First-principles data

| Compound | Space group | System | Functional | Remark | Result |
|---|---|---|---|---|---|
| gas-phase reaction WHBr3 → WBr2 + HBr | - | - | PBE0-D3(BJ) | not checked against measurements; the products need a change of spin | ΔH^‡(298 K), single step 310.3 kJ mol⁻¹; STS − S_reactants at 298 K and 1 bar, single step 24 J/(mol K) |
| chlorine interstitial defect in amorphous In-Ga-Zn oxide of metal composition In:Ga:Zn = 10:1:1 | - | site that at charge -1 holds Cl as chloride bridging three In cations at 2.68, 2.75 and 2.82 Å, Fermi energy at the conduction band bottom, half of one Cl2 molecule as reference | HISS | a learned potential made the glass; not checked against measurements; one site in one model | energy required to form the defect in charge state -1 -0.88 eV |
| cubic Si | Fd-3m | C_Si at the 90° Shockley partial, Burgers vector 1/6⟨112⟩, line along ⟨110⟩, glide plane (111), core structure: glide set, with the single-period reconstruction, one defect per 15.4 Å of line | HSE06 on r2SCAN geometries | the same calculation in r2SCAN missed its lab check | dislocation binding energy for a Fermi level 0.1 eV above the valence band maximum, positive if attractive 0.97 eV; dislocation binding energy for a Fermi level 0.98 eV above the valence band maximum, positive if attractive 0.97 eV |
| the reaction acac* → CH3C(O)CHC(CH2)O* + H* on Si-terminated PtSi(011) (axes b < a < c) | - | acac: acetylacetonate | harmonic transition-state theory on r2SCAN+rVV10//rev-vdW-DF2 | the same calculation in rev-vdW-DF2 missed its lab check on barriers | log10 of the rate constant of the forward reaction in s⁻¹ at 200 °C 9.1; log10 of the rate constant of the forward reaction in s⁻¹ at 300 °C 9.5; log10 of the rate constant of the forward reaction in s⁻¹ at 400 °C 9.9; common logarithm of the rate constant of the back reaction in s⁻¹ per site, at 300 °C and unit coverages 3.5 |
| OH⁻-induced Ge–Ge cleavage of Ge(GeH3)(OH)2-GeH3 in water (cluster model for Ge) | - | associative pathway, 3 additional explicit waters, etchant concentration 1 mol/L | ωB97M-V/SMD//B3LYP-D4 | this method missed its lab check | G_rel of the reactant complex (RC) at 25 °C, with the infinitely separated reactants set to zero 15.1 kJ mol⁻¹; Gibbs free energy of the first transition state (Ge-O bond formation and H transfer) relative to the separated reactants at 25 °C 39.8 kJ mol⁻¹; Gibbs energy change from the separated reactants to the first intermediate (adduct) at 25 °C 28.3 kJ mol⁻¹; G(TS2) − G(separated reactants) for the Ge–Ge bond-breaking step at 25 °C 58.4 kJ mol⁻¹; Gibbs free energy change at 25 °C from the separated reactants to the second intermediate, with the bond broken and a new group bonded to the central atom 45.0 kJ mol⁻¹; ΔG(TS3, H transfer) vs. separated reactants at 25 °C 74.5 kJ mol⁻¹ |
| alpha-quartz SiO2 | - | Li at an interstitial site, charge 0, spin 1/2, about C1 symmetry, nucleus: O with 2 Si at 1.61 to 1.75 Å and 1 Li at 1.86 Å, 1.75 Å from the atom with the most spin | r2SCAN on HSE06 geometries | this charge is never the stable one; its structure isn't quite that of the measured centre; in a test radical the isotropic part was over 25% off the all-electron value | ¹⁷O isotropic hyperfine coupling constant -12.0 MHz; anisotropic ¹⁷O hyperfine coupling constant b (A∥ = a + 2b) -0.97 MHz |
| bare TiN(100) | - | reaction [C2HN3]H* + RuO4 → [C2HN3]ORuO2(OH)* at a full inhibitor layer of 1,2,4-triazole (bound by triazole → C2H2N3* + ½ H2; 5.6 per nm²), 1.78 nm² cell | r2SCAN+rVV10 | - | d(H–O) of the reacting pair at the TS 1.90 Å; d(C–O) of the reacting pair at the TS 1.51 Å; d(C–H) of the reacting pair at the TS 1.12 Å |
| a-InGaZnO (In:Ga:Zn = 2:1:1) | - | O atom (bonded to 3 In and 1 Ga; 3.29 Å from the defect) at an O vacancy holding two H (charge +2; as one H on metal and a hydroxyl; the missing O was bonded to 3 In and 1 Zn; nearest metals Zn at 1.8 Å, In at 2.1 Å, In at 2.4 Å, In at 2.4 Å and Ga at 3.8 Å) | HSE06 on r2SCAN geometries | such values missed their lab check; a learned potential made the glass | ¹⁷O C_Q -3.54 MHz |
| tetragonal Cu2KSe2 | I4/mmm | geometry optimized at the r²SCAN level | PBEsol | - | ρ₀λ product along a (constant mean free path approximation) 17.6 ×10⁻¹⁶ Ω m²; product of bulk resistivity and electron mean free path for current along c, with constant mean free path 93.4 ×10⁻¹⁶ Ω m²; ratio λ/⟨σ⟩ of mean free path to direction-averaged conductivity (constant λ) 24.1 ×10⁻¹⁶ Ω m² |
| reaction Rh(CH2CHCH2)(CO)2(g) + 5/2 HCHO(g) → Rh(s) + CH3CHCH2(g) + 9/2 CO(g) + 2 H2(g) | - | - | rev-vdW-DF2 | this method missed its lab check, putting depositions too far uphill | reaction energy without zero-point or thermal corrections 1.70 eV; reaction free energy ΔG(T = 200 °C, pi = 1 bar for each gas) -1.29 eV; reaction free energy ΔG(T = 300 °C, pi = 1 bar for each gas) -1.82 eV; reaction free energy ΔG(T = 400 °C, pi = 1 bar for each gas) -2.34 eV |
| HCN* dissociation to CN* + H* on the HfN(100) surface exposing both Hf and N | - | - | optB88-vdW//rev-vdW-DF2 | the same calculation in rev-vdW-DF2 missed its lab check | transition-state energy referenced to the vapor-phase reactant -1.07 eV |
| interstitial O at the asymmetric 35.4° grain boundary (1 -4 1)/(-11 -4 5) (Σ27) in bcc W | - | site ranked 46 of 88 from the most stable by a learned potential, 0.78 solute atoms per nm² | r2SCAN | not checked against measurements; it moved off that site as it relaxed | segregation energy E_seg, referenced to the lowest-energy site in bulk W (negative means segregation is favorable) -2.33 eV |
| Mg-Ta co-doped wurtzite AlN with 16.7% Mg and 8.33% Ta on the cation sites | - | (0001) film, εxx = εyy = -2%, single SQS cell (Al36Mg8Ta4N48) | r2SCAN | the same calculation in r2SCAN+rVV10 missed its lab check | in-plane optical dielectric constant (perpendicular to c) 4.53; high-frequency dielectric constant parallel to the c axis 4.78 |
| Cu2O(100) with 5.6 bridging OH per 100 Å² (model for the native oxide on copper) | - | reaction C4H12NOSi* + H* → C4H13NOSi at a full inhibitor layer of bis(dimethylamino)dimethylsilane (bound by SiMe2(NMe2)2 + H* → SiC4H12N* + C2H7N; 1.4 per nm²), surface cell area 1.43 nm² | transition-state theory on r2SCAN+rVV10 | this method missed its lab check on layers' densities and losses; its electronic state is in doubt | activation energy from the local Arrhenius slope for gaseous product desorption at 250 °C 1.66 eV; base-10 logarithm of the Arrhenius A factor for release of the gaseous product from the surface, in s⁻¹, at 250 °C 19.7; log10(k_des/s⁻¹) of the gaseous product at 250 °C 3.7 |
| dissociative electron capture by ScCl to give Sc + Cl⁻ in the gas phase | - | - | CCSD(T)//ωB97X-D3(BJ) | not checked against measurements; a ground state's spin is unsure | thermochemical reaction threshold ΔE(0 K) 1.01 eV |
| reaction Ru(Me-amd)* + O* → Ru(CH3NC(CH3)NCH2)* + OH* on Ru(0001) | - | Me-amd: N,N'-dimethylacetamidinate | r2SCAN+rVV10//rev-vdW-DF2 | this method puts whole depositions too far uphill | ΔEr (each adsorbed species calculated separately) 0.34 eV |
| bare a-Al2O3 | - | HfCl4 adsorbed, surface cell area 1.11 nm² | transition-state theory on optB88-vdW//r2SCAN+rVV10 | not checked against measurements; one patch of a glass that a learned potential made | Arrhenius activation energy of molecular desorption at 250 °C 2.77 eV; log10 of the molecular desorption rate constant in s⁻¹ at 150 °C -15.4; log10 of the molecular desorption rate constant in s⁻¹ at 250 °C -9.0; log10 of the molecular desorption rate constant in s⁻¹ at 350 °C -4.8; log10 of the molecular desorption rate constant in s⁻¹ at 450 °C -1.7 |
| reaction MoCp(CO)2(NO)* + O* → MoCp(CO)(NO)* + CO2* on Mo(321) | - | - | RPBE//rev-vdW-DF2 | only an estimate, as no saddle converged; further bonds break past the saddle | activation energy Ea (reference: reactants adsorbed separately) 2.47 eV |
| gaseous SiH2(py) | - | name: dihydrido(pyridine)silicon | ωB97M-V//ωB97X-D3(BJ) | - | Si 3p contribution to the hole orbital after ionisation without geometry relaxation 62 %; Si 3s contribution to the hole orbital after ionisation without geometry relaxation 22 %; H 1s contribution to the hole orbital after ionisation without geometry relaxation 9 %; C 2p contribution to the hole orbital after ionisation without geometry relaxation 5 %; √⟨r²⟩ of the orbital emptied upon vertical ionization 1.8 Å |
| Si dangling bond (backed by two Si and one Ge) with added F near the interface of HfO2/SiO2 on Si0.75Ge0.25(001) strained to Si | - | 0.5 Å from interface 1 into the Si0.75Ge0.25, whose upper (001) face abuts SiO2 | HISS | one site in one model; the site was built around H, so may be tight; a lower structure may be missing; not checked against measurements | ΔE(passivation) with F2 molecules as the source or sink of atoms, for εF at midgap in Si0.75Ge0.25 (negative values exothermic) -5.15 eV; passivation reaction energy (negative if exothermic) from HF, releasing 1/2 H2 (Fermi level at mid-gap of Si0.75Ge0.25) -2.11 eV |
| P42/nmc HfO2 containing 12.5 cation% La, 6.25 cation% Ce and compensating vacancies on 3.12% of O sites | - | σ = 0, single SQS configuration, Hf26La4Ce2O62 | r2SCAN | not checked against measurements; the tetragonal cell is distorted, and is tetragonal only on average | calculated electronic band gap (counting any defect levels) 1.72 eV |
| hexagonal VSi2 | P6222 | substrate-free layer, 0.35 nm thick, parallel to the (10-10) plane, 5 atomic layers, symmetric Si termination, as-cut d12 = 0.64 Å to the subsurface Si layer, T = 300 K, I ∥ [0001] | PBEsol on rescaled r2SCAN geometries | not checked against measurements; functionals differ widely on its moments | ballistic Landauer conductance per width 2.24 G₀/nm; specific ballistic conductance Gb/A 0.499 ×10¹⁵ S/m²; ballistic conductance per area normalized to the bulk value 1.14; σ/σ_bulk (same constant τ) 1.53 |
| aqueous-phase Si–Cl scission of SiCl(OH)2-Cl by HF | - | 3 added explicit waters, c(etchant) = 1 mol/L, direct no-adduct path instead of the lowest path located | ωB97M-V/C-PCM//B3LYP-D4 | this method missed its lab check | overall free-energy barrier ΔG‡ (25 °C, largest climb from the reactants or any earlier minimum) 53.4 kJ mol⁻¹ |
| InGaZnO4 in the amorphous phase | - | O atom (neighbours Ga at 1.85 Å (which has 4 O), Ga at 1.94 Å (4 O), Zn at 1.96 Å (4 O)), non-defective cell, melt-quench realization 5, spectrum broadened by 1 eV, photon energies calibrated using the experimental ZnO peak | LAK with a full core hole on r2SCAN geometries | not checked against measurements; a learned potential made the glass | O K-edge absorption cross section at the 1st of 3 peaks 1.05 Mb; X-ray absorption cross-section σ at the 2nd of 3 O K-edge peaks 1.07 Mb; absolute height of the 3rd of 3 oxygen K-edge absorption peaks 0.43 Mb |